{"compound": "the gas-phase ligand exchange Pt(CH3)2(CO)2 + SiH3N(CH3)2 → Pt(N(CH3)2)(CH3)(CO)2 + SiH3CH3", "method": "transition-state theory with Eckart tunneling on r²SCAN-D4//ωB97X-D3(BJ)", "remark": "not checked against measurements", "log₁₀ of the rate coefficient in cm³ molecule⁻¹ s⁻¹ at 100 °C in the high-pressure limit": -42.4, "log₁₀ of the rate coefficient in cm³ molecule⁻¹ s⁻¹ at 200 °C in the high-pressure limit": -37.1, "log₁₀ of the rate coefficient in cm³ molecule⁻¹ s⁻¹ at 300 °C in the high-pressure limit": -33.6, "log₁₀ of the rate coefficient in cm³ molecule⁻¹ s⁻¹ at 400 °C in the high-pressure limit": -31.1}
{"compound": "aluminium antimonide", "system": "Na on the Al site, 1E20 defects/cc, defect charge -2, free-carrier scattering off", "method": "r²SCAN + T-matrix and Boltzmann transport", "remark": "this method missed its lab check on dopants that give free carriers; the defect's scattering is probably a little low", "κ_lat(200 K) [W m⁻¹ K⁻¹]": 21.9, "κ_lat(400 K) [W m⁻¹ K⁻¹]": 14.2, "κ_lat(600 K) [W m⁻¹ K⁻¹]": 10.8}
{"compound": "AlIr", "space_group": "Pm-3m, No. 221", "system": "cleavage on the (111) plane, fracture surfaces ending in Al and Ir layers respectively, originally 0.86 Å apart", "method": "DFT-r2SCAN", "remark": "r2SCAN probably overstates the clean faces' magnetism", "traction at a rigid opening displacement of 0.15 Å [GPa]": 19.5, "traction at a rigid opening displacement of 0.3 Å [GPa]": 29.7, "traction at a rigid opening displacement of 0.45 Å [GPa]": 33.9, "traction at a rigid opening displacement of 0.6 Å [GPa]": 34.8, "traction at a rigid opening displacement of 0.8 Å [GPa]": 33.0, "traction at a rigid opening displacement of 1.05 Å [GPa]": 28.6}
{"compound": "amorphous Ga-Zn-O with Ga:Zn = 1:1", "system": "O atom (bonded to 2 Ga and 1 Zn; 2.83 Å from the defect) at an O vacancy holding two H (charge +2; as one H on metal and a hydroxyl; the missing O was bonded to 2 Ga and 1 Zn; nearest metals Zn at 1.7 Å, Ga at 1.8 Å, Ga at 3.0 Å, Ga at 3.1 Å and Ga at 3.6 Å)", "method": "DFT-r2SCAN", "remark": "such values missed their lab check; a learned potential made the glass; includes a lasting rearrangement of the glass", "¹⁷O QCC (C_Q) [MHz]": 4.83, "η_Q": 0.79}
{"compound": "single Cs atom on unsupported 1H-phase MoTe2 monolayer with one substitutional O at an upper-face Te site", "system": "adsorbed from below", "method": "r²SCAN+rVV10", "electrons lost by Cs according to Bader charge analysis [e]": 0.87, "Hirshfeld spin moment of Cs [μB]": 0.00, "M_tot [μB]": 1, "shortest Cs-Te distance [angstrom]": 3.69}
{"compound": "bare β-Mo2N(001)", "system": "ordered monolayer of the thiol C4H10S (R-SH → RS* + ½ H2, R = butyl)", "method": "rev-vdW-DF2", "remark": "this kind of calculation missed its lab check; r2SCAN+rVV10's magnetism here may be an artefact", "optimal packing density in terms of energy per molecule, comparing 3.69 and 5.54 [molecules/nm²]": 3.69}
{"compound": "the transition state of the gas-phase oxidative addition CuI + CH3OH → CuH(CH3O)I", "system": "triplet path", "method": "ωB97X-D3(BJ)", "r(O–H) for the bond being broken [angstrom]": 1.35, "Mayer bond order (MBO) of the O–H bond being broken": 0.34, "interatomic distance R(Cu-O) of the incipient bond [angstrom]": 1.91, "Mayer bond index for the forming Cu-O bond": 0.57, "interatomic distance R(Cu-H) of the incipient bond [angstrom]": 1.75, "Mayer bond index for the forming Cu-H bond": 0.57}
{"compound": "bare CoSi2(111), ending in a Si-Co-Si trilayer", "system": "ordered monolayer of the carboxylic acid C9H18O2 (R-COOH → RCOO* + ½ H2, R = octyl), 3.28 × 10¹⁴ molecules/cm², 2 per cell", "method": "BEEF-vdW on rev-vdW-DF2 geometries", "remark": "not checked against measurements", "energy of reaction per attached molecule starting from the unfunctionalised substrate and the gas (negative if downhill) [eV]": -1.29, "surface work function prior to functionalisation [eV]": 5.37}
{"compound": "calcium difluoride", "space_group": "Fm-3m, No. 225", "system": "Cr interstitial", "method": "DFT-r2SCAN", "remark": "a lower state may be missing", "number of unpaired electrons in the -4 charge state": 4, "μ_Cr in the PAW sphere at defect charge state q = +4 [μB]": 1.92, "μ_Cr in the PAW sphere at defect charge state q = +3 [μB]": 2.65, "μ_Cr in the PAW sphere at defect charge state q = +2 [μB]": 3.40, "μ_Cr in the PAW sphere at defect charge state q = +1 [μB]": 4.03, "μ_Cr in the PAW sphere at defect charge state q = -1 [μB]": 3.84}
{"compound": "unmodified RuO2 (110) surface", "system": "ordered monolayer of the phosphonic acid C6H7O3P (R-PO(OH)2 → RPO3H* + H*, R = phenyl, H* on a surface anion), 2.55 × 10¹⁴ molecules/cm², 1 per cell", "method": "rev-vdW-DF2", "remark": "this kind of calculation missed its lab check; r2SCAN+rVV10's magnetism here may be an artefact; such changes were mostly too negative; without spin, though the layer may be magnetic", "WF shift vs. uncoated substrate [eV]": -1.08}
{"compound": "the aqueous cleavage of the Si-Si bond of SiHF2-SiH3 (a cluster model of silicon) by HF2⁻ with NH4⁺", "system": "3 further explicit waters, etchant at 1 mol/L, its parts already together, associative path", "method": "ωB97M-V/SMD//B3LYP-D4", "remark": "this method missed its lab check", "ΔG‡ at 25 °C (maximum rise in G from the reactants or any prior minimum) [kJ/mol]": 61.4, "log10 of the Eyring rate constant per bond (s⁻¹) at 25 °C and 1 M preassociated etchant": 2.0}
{"compound": "amorphous In-Ga oxide (In:Ga = 1:2)", "system": "O atom (bonded to 1 In and 3 Ga; 3.65 Å from the defect) at interstitial H (charge -1; as H on metal; nearest metals Ga at 1.5 Å, Ga at 1.9 Å, Ga at 2.8 Å, In at 3.0 Å and Ga at 3.1 Å)", "method": "LAK on r²SCAN geometries", "remark": "such values missed their lab check; a learned potential made the glass; usually not the lowest form at this charge", "¹⁷O QCC (C_Q) [MHz]": -2.36}
{"compound": "Si vacancy near the SiO2 interface with fully relaxed (001)-oriented Si0.5Ge0.5", "system": "1.8 Å into the Si0.5Ge0.5 from interface 2, at a site bonded to 1 Ge + 1 O + 2 Si", "method": "DFT-HSE06", "remark": "one site in one model; the defect moves or rebonds away from this site; includes a wider rearrangement of the stack; not converged with the cell's size; this method missed its lab check", "thermodynamic charge-state transition energy (+1/0) from the valence band top of Si0.5Ge0.5 [eV]": 0.03, "energy from the +1/0 defect transition level up to the Si0.5Ge0.5 CBM [eV]": 0.90, "(+1/0) charge transition level above the VBM of amorphous SiO2 [eV]": 4.28, "energy from the +1/0 transition level up to the amorphous SiO2 CBM [eV]": 3.19}
{"compound": "the gas-phase protolysis Hf(CH3O)4 + CH3SH → Hf(CH3O)3(CH3S) + CH3OH", "method": "transition-state theory with Eckart tunneling on r²SCAN-D4//ωB97X-D3(BJ)", "remark": "the same calculation in ωB97M-V missed its lab check on rates", "log₁₀ of the rate coefficient in cm³ molecule⁻¹ s⁻¹ at 100 °C in the high-pressure limit": -15.3, "log₁₀ of the rate coefficient in cm³ molecule⁻¹ s⁻¹ at 200 °C in the high-pressure limit": -14.8, "log₁₀ of the rate coefficient in cm³ molecule⁻¹ s⁻¹ at 300 °C in the high-pressure limit": -14.5, "log₁₀ of the rate coefficient in cm³ molecule⁻¹ s⁻¹ at 400 °C in the high-pressure limit": -14.4}
{"compound": "a-SiC:H with 42 at.% H (modeled as Si40C44H60)", "system": "reaction Si-C + CH3OH → Si-OCH3 + H-C of one molecule with one Si-C bond, at one 1.88 Å bond picked for a low transition state, with the attacked Si bonded to 4 C, and the leaving C to 4 Si at angles of 85°, 119° and 137° to the bond, at the transition state", "method": "r²SCAN+rVV10", "remark": "the glass is a bond-switching model; other bonds change too; the attacked bond doesn't fully break", "imag. freq. (rest of host fixed) [cm-1]": 802, "internuclear distance r between the attacked silicon and the leaving carbon [angstrom]": 2.00, "distance of the molecule's oxygen atom from the attacked silicon atom [angstrom]": 2.32, "internuclear distance r from the transferred H to the O of the attacking molecule [angstrom]": 1.39, "distance between the leaving C and the transferred H [angstrom]": 1.30}
{"compound": "hexagonal La2O3", "space_group": "P-3m1", "system": "F on O's site next to Si on La's site, charge +2, on the O site with 6 La at 2.73 Å, atom: F with 5 La at 2.55 to 2.87 Å and 6 O at 2.94 to 3.23 Å, part of the defect", "method": "DFT-r2SCAN", "F Bader charge q (ground state) [e]": -0.85}
{"compound": "(10-14) NiCl2 surface", "system": "reaction Ni* + 2 Cl* + Hacnac(g) → Ni vacancy + NiCl(acnac)(g) + HCl(g) (acnac = 4-iminopent-2-en-2-olate) at a top Ni atom (originally bonded to 5 Cl), 1.44 nm² slab cell", "method": "rev-vdW-DF2//r²SCAN+rVV10", "remark": "r2SCAN+rVV10 missed its lab check on which materials etch; another spin state is close in energy", "overall reaction energy, normalized per atom removed [eV]": 2.47}
{"compound": "β-trisilicon tetranitride", "system": "Hf–vacancy complex (Hf_Si–V_N), 3-fold Si-coordinated N site, mean distance 1.74 Å, total magnetic moment 1 μB for q = -2 and 0 μB for q = -3", "method": "HISS", "remark": "such values missed their lab check", "Franck–Condon relaxation energy in charge state -2 after a vertical transition from charge state -3 [eV]": 1.25, "Huang–Rhys S of the final charge state -2 after a vertical transition at the geometry of charge state -3": 22, "ħΩ (charge -2, -2/-3 configuration coordinate) [meV]": 51, "Franck–Condon relaxation energy in charge state -3 after a vertical transition from charge state -2 [eV]": 0.70, "Huang–Rhys S of the final charge state -3 after a vertical transition at the geometry of charge state -2": 16, "ħΩ (charge -3, -2/-3 configuration coordinate) [meV]": 34}
{"compound": "hafnium zirconate", "space_group": "Pc, No. 7", "system": "W–H complex (W_Hf–H_i), polar orthorhombic phase, Hf and Zr in alternate (001) planes, charge -2, C1 symmetry, local vibrational mode: the 2nd highest of 3", "method": "HSE06 at r²SCAN's lattice", "vibrational frequency in the harmonic approximation [cm-1]": 1338}
{"compound": "BF3 adsorbed on bare Al(111)", "system": "coverage 0.91 per nm², intact", "method": "rev-vdW-DF2", "remark": "the same calculation in r2SCAN+rVV10 missed its lab check", "adsorption energy (negative if bound) [eV]": -0.17}
{"compound": "rutile tin(IV) oxide", "space_group": "P42/mnm, No. 136", "system": "Se on the O site", "method": "DFT-HSE06", "remark": "an unsure finite-size correction; the host's gap may be too narrow", "trap depth E_c − E_t (6+/4+) [eV]": 2.04}
{"compound": "amorphous In-Zn-O with In:Zn = 2:1", "system": "O atom (bonded to 3 In and 1 Zn; 3.95 Å from the defect) at interstitial H (charge -1; as H on metal; nearest metals In at 1.8 Å, In at 2.1 Å, In at 2.4 Å, Zn at 3.0 Å and Zn at 3.1 Å)", "method": "LAK on r²SCAN geometries", "remark": "such values missed their lab check; a learned potential made the glass; usually not the lowest form at this charge", "¹⁷O QCC (C_Q) [MHz]": -3.25}
{"compound": "SiO2(101) (α-cristobalite, 4.9 OCH3 nm⁻²)", "system": "C atom (in C3H9Si; bonded to 3 H and Si; one of 3 alike) of reacted SiMe3(NMe2) (split into C3H9Si (on O) and C3H9N (with CH3 from the slab, with no bond to the surface)), areal coverage of 0.61 per square nanometer", "method": "HSE06 ΔSCF on r²SCAN+rVV10 geometries", "remark": "not checked against measurements; other products may be lower", "C 1s core-level shift relative to C bonded to 3 H and one Si in gas-phase SiMe3(NMe2) [eV]": -0.99}
{"compound": "the transition state of the gas-phase silylation ScCp2Cl + Si2H6 → Sc(SiH3)Cp2 + SiH3Cl", "system": "singlet path", "method": "ωB97X-D3(BJ)", "magnitude of the imaginary wavenumber [cm-1]": 242, "r_Sc–H (extra reactant–reactant bond) [angstrom]": 2.20, "Mayer bond order of the additional Sc–H bond between the two reactants": 0.19, "total Hirshfeld charge of the reactant 1 fragment [e]": 0.13}